Calculated properties

According to HSE, Zn_{i} diffusion in bulk 2H-tungsten diselenide (doubly positive) has an E_m in the (0 0 1) plane of 0.50 eV.
At the r²SCAN level, Mn_{i} diffusion in hexagonal boron nitride (doubly positive, unpaired electrons: 5) shows an E_m in the (0 0 1) plane of 0.45 eV.
According to r²SCAN, Ni migration by the interstitial mechanism in Ge in Fd-3m (diamond-cubic, charge 0) has an E_m (3D) of 0.33 eV.
At the HSE06 on a learned potential's paths level, Se migration by the vacancy mechanism in ZrSe3 in P21/m (path: the easiest) shows a migration energy of 1.78 eV.
At the r²SCAN level, F migration by the interstitial mechanism in MoS2 (bulk 2H, charge -1) (remark: r2SCAN's barrier changed by -0.11 eV from the smaller supercell to the larger, so it may not be converged in the cell's size; this method missed its lab check) shows an E_m in the (0 0 1) plane of 1.12 eV.
According to RPA+ on HSE06's orbitals, Co_{i} diffusion in garnet YAG (net charge 0, unpaired electrons: 1) (remark: this method missed its lab check) has an E_m (3D) of 0.37 eV.
According to RPA+ on HSE06's orbitals, Br_{i} diffusion in 3C-silicon carbide (singly negative) (remark: The final single points moved r2SCAN's barrier by -0.14 eV, so it depends on the k-points, or on which electronic state a run finds; The program warned of gap_may_close; this method missed its lab check) has an E_m (3D) of 1.22 eV.
According to HSE, Mn_{i} diffusion in β-silicon nitride (doubly positive, unpaired electrons: 5) (remark: this method missed its lab check) has a migration energy E_m parallel to [0 0 1] of 0.00 eV.
At the r²SCAN level, Hf migration by the interstitial mechanism in In2O3 in Ia-3 (bixbyite, charge +4) (remark: In r2SCAN a form with the displaced host atom further from the guest, or the host further rearranged, lies up to 0.9 eV below the lowest compact form) shows an E_m (3D) of 1.60 eV.
At the HSE level, C migration by the interstitial mechanism in ZnSe (zinc-blende, charge 0, unpaired electrons: 2) (remark: If the spin changes on the way, to 0 unpaired electrons, the barrier in r2SCAN could be as low as 0.99 eV; If the spin changes on the way, to 0 unpaired electrons, the barrier in HSE06 could be as low as 0.88 eV; In r2SCAN, in the smaller cell, this record's own spin lies at only 0.86 eV at the highest saddle of the path with 0 unpaired electrons; this method missed its lab check) shows an E_m (3D) of 1.46 eV.
According to HSE, Na_{i} diffusion in zircon-type hafnium silicate (singly positive) has an E_mig along [0 0 1] of 0.17 eV.
At the HSE level, P_{i} diffusion in hexagonal lanthanum oxide (singly negative) shows an E_m in the (0 0 1) plane of 1.18 eV.
At the r2SCAN on a learned potential's paths level, O_{i} diffusion in tetragonal SrCuO2 (path: the easiest) shows a migration energy of 1.34 eV.
At the HSE level, Na_{i} diffusion in rutile germanium dioxide (singly positive) shows an E_mig along [0 0 1] of 0.21 eV.
According to RPA+ on HSE06's orbitals, Ag_{i} diffusion in ordered ferroelectric HZO (singly positive) (remark: this method missed its lab check) has a migration energy E_m parallel to [1 0 0] of 1.26 eV.
At the CCSD(T) embedded in RPA+ level, B_{i} diffusion in monoclinic zirconia (triply positive) (remark: this method missed its lab check) shows a migration energy E_m parallel to [0 0 1] of 0.67 eV.